Calculated properties

sanmartinite (ZnWO4), Ru at the W position, 1/4 substitution by DFT-PBEsol → total magnetic moment per cell 2 μ_B, maximum spin magnetic moment on a single atom 0.897 μ_B